Calculated properties

Compound & Space group & Case & experimental value & Theory & Remark & Result \\
\hline
α-quartz SiO2 & P3221 & Al on Si's site next to Mg on Si's site, in its lowest form at each charge & - & HSE06 & depends on the cell's size; not checked against measurements & relaxation volume at charge -1, Fermi level at the top of the valence band 36.0 Å^3; charge-state -1 relaxation volume, Fermi level pinned to the conduction band edge 19.2 Å^3; biaxial strain coefficient of the formation energy ((001) plane, tensile strain positive) in charge state -1, Fermi energy at the valence-band maximum -196 meV/%; lowest slope of formation energy vs. tensile strain among defect orientations, uniaxial stress along [100], charge -1, Fermi level at the valence band maximum -129 meV/%; strain coefficient of the formation energy (tension positive) for uniaxial loading along [100] with free lateral relaxation, most positive over orientations, charge -1, Fermi level at E$_{V}$ -34 meV/% \\
the first intermediate in the aqueous cleavage of the Si-Si bond of Si(OH)3-Si(SiH3)(GeH3)2 (a cluster model of SiGe) by water & - & 3 further explicit waters, in pure water, associative path; at this point: adduct & - & ωB97M-V/SMD//B3LYP-D4 & - & Wiberg bond index of the Si–Si bond to the leaving group 0.83; IAO net charge q(Si) of the central atom 1.57 e; leaving-silicon IAO charge -0.20 e \\
β-gallium oxide & #12 & Zr atom occupying a Ga lattice site adjacent to a H interstitial, charge 0, on the Ga site with 6 O at 1.94 to 2.07 Å, atom: O with 3 Ga at 1.87 to 1.88 Å, 2.3 Å from the defect & - & r2SCAN & - & net Bader charge on O in the ground state -1.29 e; Bader charge difference Δq of O (defective minus pristine crystal) 0.01 e \\
alpha-alumina & #167 & Y atom occupying an Al lattice site adjacent to an O self-interstitial, charge +2, spin 1, about C1 symmetry, nucleus: O with 3 Al at 1.90 to 2.17 Å, 1 O at 2.08 Å and 1 Y at 2.35 Å, 4.87 Å from the atom with the most spin & - & DD-PBE0 on HSE06 geometries & - & ¹⁷O hyperfine coupling (A$_{xx}$ + A$_{yy}$ + A$_{zz}$)/3 -28.7 MHz; anisotropic ¹⁷O hyperfine coupling constant b (A∥ = a + 2b) -50.3 MHz; electric quadrupole interaction constant eQV_zz/h of O-17 -9.64 MHz; integrated spin magnetization in the atom's Voronoi volume 0.615 electrons \\
In vacancy near the interface of Al$_{2}$O$_{3}$ on an In-terminated InP(001) surface & - & 0.2 Å deep in InP, measured from interface 1 (upper cation-terminated (001) face of InP against Al$_{2}$O$_{3}$), 3 O + 2 P neighbours & - & TASK & one site in one model; a metastable level in HSE06; includes a wider rearrangement of the stack; not converged with the cell's size; the same calculation in HSE06 missed its lab check & defect transition level (0/-1) above E$_{V}$ of InP 0.66 eV \\
4H-silicon carbide & - & C-site vacancy adjacent to a H interstitial, quasi-cubic (k) C site, total magnetic moment 1 μB for q = +2 and 0 μB for q = +1, metastable configuration for q = +2 & - & HISS & one charge is never the lowest (negative U); one vibration describes it poorly; from an extrapolated curve; such barriers missed their lab check, and real ones can be far lower & hole capture barrier E$_{b}$ (classical, CCD, initial charge state q = +1) 0.00 eV \\
clean (111) surface of copper & - & C atom (bonded to 3 H and C; one of 6 alike) of intact adsorbed W(NtBu)2(NMe2)2, surface concentration Γ = 0.67 nm⁻² & - & RPBE ΔSCF on r2SCAN+rVV10 geometries & its lab check passed, but had no case like this; the hole is probably overscreened in this small cell; a charge-transfer final state, so the main line may lie higher & E$_{B}$(C 1s) (E$_{F}$ = 0, calibrated to one experimental line) 285.27 eV \\
amorphous multicomponent oxide with In, Ga and Zn cations in a mole ratio of 2:1:3 & - & O atom (bonded to 3 In; to 3 In and 1 Zn without the defect; 2.93 Å from the defect) at an O vacancy with one H 3.7 Å away (charge +1; as H on metal; the missing O was bonded to 3 In and 2 Zn; the metals nearest to the vacant site are Zn at 2.2 Å, In at 2.2 Å, In at 2.3 Å, In at 2.5 Å and Zn at 2.5 Å) & - & r2SCAN & such values missed their lab check; a learned potential made the glass & ¹⁷O QCC (C_Q) 5.02 MHz; η$_{Q}$ 0.56 \\
reaction Rh(Me-amd)(CO)2* → Rh(Me-amd)(CO)* + CO* on Rh(111) precovered with 5.7 NH per nm² & - & 1.57 nm² cell, Me-amd: N,N'-dimethylacetamidinate & - & rev-vdW-DF2 & - & Rh-C bond length in the transition state (breaking bond) 2.28 Å; magnitude of the TS imaginary frequency with the slab atoms held fixed 17 cm-1; net adsorbate charge at the transition state from Bader analysis -0.48 e; zero-point energy contribution to the forward activation barrier -0.04 eV \\
Ni2Al3 & P-3m1 & dissolved Sb, rich limits set by the pure elements or spontaneous vacancies, ignoring other compounds & - & RPBE on r2SCAN geometries & the same calculation in r2SCAN missed its lab check; may not be converged with the cell's size; this route is in doubt & equilibrium activation energy Q for diffusion via Ni vacancies in the Ni-rich limit, measured from its lowest-energy site 6.44 eV; Q (V_Ni mechanism, equilibrium, Al-rich, from the most stable site) 2.47 eV \\
near-interfacial oxygen vacancy in the Al$_{2}$SiO$_{5}$/GaN(0001) system & - & 2.4 Å into the amorphous Al2SiO5 from interface 1, the Ga face, (0001), of GaN against Al2SiO5, total charge +1, reaction: among the atoms of Si-H-Si, a step that breaks O-Al, O-Si, O-Al and Si-H and forms O-H, Al-O and Si-Si & - & r2SCAN + transition-state theory with a kT/h prefactor & one path at one site in one model; a more direct path may be much lower; the products have a lower arrangement; not checked against measurements & common logarithm of the zero-point-corrected back-reaction rate in s⁻¹ at 125 °C -8.4; common logarithm of the zero-point-corrected back-reaction rate in s⁻¹ at 400 °C 0.5 \\
gas-phase dissociative electron attachment e⁻ + PtF(acac) → Pt(acac) + F⁻ & - & acac: acetylacetonato & - & r2SCAN-D4//ωB97X-D3(BJ) & not checked against measurements & thermochemical threshold at 0 K 1.39 eV \\
thermal ALD of Al3Ta on Al-terminated Al3Ta(110) from TaI5, then AlI3, then H2 & - & doses: 10 Pa for 2 s then 100 Pa for 10 s then 100 Pa for 10 s, with 5 s purges & - & a mean-field microkinetic model on RPBE//rev-vdW-DF2 (worse than guessing on published processes) & this model missed its lab check; growth from the precursor alone may be false; no growth of Al3Ta; that may be false, as this functional puts deposition too far uphill & net areal density of Al atoms added per cycle at 400 °C -0.0087 atoms/nm² \\
interstitial-type O defect near the boundary of non-crystalline HfO$_{2}$ on non-crystalline InGaZnO$_{4}$ & - & on the a-InGaZnO$_{4}$ side, 4.5 Å from interface 2, bonds: 2 O at charge +2, 1 In and 2 Zn at charge -2 & - & HSE06 & one site in one model; shallow levels aren't counted; the defect moves or rebonds away from this site; its depth differs with its charge & stable charge state q at E$_{F}$ = E$_{V}$ (amorphous InGaZnO$_{4}$) 2 e; equilibrium charge state at E$_{F}$ = E$_{C}$ in a-InGaZnO$_{4}$ -2 e \\
Zr(NEtMe)4 adsorbed on W(110), with half a layer of O in threefold hollows (2×1) & - & molecularly adsorbed at 0.59 per nm² & - & r2SCAN+rVV10 & not checked against measurements; at best metastable, as a reacted form is lower in r2SCAN+rVV10 & energy of adsorption, negative when adsorption is favorable -2.72 eV \\
reaction of GeH$_{4}$ with CH$_{3}$C(O)OH to form GeH$_{3}$OC(CH$_{3}$)(O) and H$_{2}$ in the gas phase & - & - & - & ωB97X-D3(BJ) & - & activation entropy at 298 K and 1 bar relative to the separated reactants on the singlet surface -136.7 J/(mol K); ΔZPE‡ (singlet, relative to separated reactants) -5.7 kJ/mol \\
TiN & Fm-3m & (243) surface, unreconstructed, vicinal to N-ended (111), second lowest-energy edge termination in PBEsol at midway chemical potentials, whose least coordinated atom is N with 2 neighbours, stoichiometric & TiN (Fm-3m): work function 3.74 eV & LDA on rescaled PBEsol geometries & not checked against measurements & work function Φ 6.74 eV \\
elementary step SiH$_{3}$OC(CH$_{3}$)(CHC(CH$_{3}$)(O))(ads) → SiH$_{2}$OC(CH$_{3}$)(CHC(CH$_{3}$)(O))(ads) + H(ads) on NiSi(010) with Ni/Si termination, indexed with axes b < a < c & - & - & - & optB88-vdW//rev-vdW-DF2 & not checked against measurements; a lower, chelated state may have been missed & reaction energy relative to isolated adsorbed species, without coadsorbate interactions -0.66 eV \\
(0001)-oriented β-Si$_{3}$N$_{4}$ with 6.0 NH$_{2}$ and 6.0 NH surface species per nm² & - & band of the antisymmetric deformation of CH3 bonded to O (4 modes per cell) at the reacting site after the step N-H* + Si(nPr)(OMe)3 → N-Si(nPr)(OMe)2* + MeOH, simulation cell of 1.5 nm² & - & rev-vdW-DF2 & not checked against measurements; the product may have lower forms & out-of-plane IR intensity per cell 4.5 km/mol \\
clean Ge(100)-p(2×2) with buckled dimers & - & Cl atom (bonded to B, and to Ge of the surface) of intact adsorbed BCl3, surface concentration Γ = 0.78 nm⁻² & - & r2SCAN on r2SCAN+rVV10 geometries & partly dissociated, with a bond stretched by over 18%; at best metastable, as a reacted form is lower & Cl Bader charge (ground state) -0.56 e; Q$_{Bader}$ of Cl (final state, incl. core-hole charge) 0.02 e; adsorbate's uptake of Bader electrons in response to core ionisation (overstates the charge transfer) 0.40 \\
MgO & Fm-3m & F on O's site next to Sc on Mg's site, in its lowest form at each charge & - & r2SCAN & the spin is unsure; the supercell may bias an open shell's anisotropy; not checked against measurements & lowest eigenvalue of the elastic dipole tensor in charge state 0 (positive for lattice expansion) 8.9 eV; P$_{2}$ (q = 0), elastic dipole tensor eigenvalue with P$_{1}$ ≤ P$_{2}$ ≤ P$_{3}$ (positive for expansion) 12.1 eV; largest principal value of the elastic dipole tensor in charge state 0 (positive for lattice expansion) 19.7 eV \\
GaN(10-10), bare before modification, with each of 1.0 N per nm² replaced by 3 F & - & reaction N(surface) + 3/2 F2(g) → 3 F(surface) + 1/2 N2(g), cell area 0.99 nm² & - & r2SCAN+rVV10 & not checked against measurements & coverage-averaged reaction energy, 0 → this coverage -11.75 eV \\
Si$_{2}$Cl$_{6}$ on Si-terminated CoSi$_{2}$(111) with 5.4 preadsorbed CH$_{2}$CHCH$_{2}$ per nm² & - & A = 1.12 nm² & - & rev-vdW-DF2 & the surface itself rearranges & d$_{max}$(Cl-Si) within the adsorbate 2.06 Å; adsorbate Si–Si bond length 2.35 Å \\
baddeleyite (zirconia) & - & Ga atom occupying a Zr lattice site adjacent to a Si atom occupying a Zr lattice site, charge state 0, total spin 1/2, approximate point group C1 & - & PBEsol on HSE06 geometries & a lower, rearranged state exists & total gallium spin population 0.00 electrons; total oxygen spin population 1.01 electrons; total silicon spin population 0.00 electrons; total zirconium spin population -0.01 electrons \\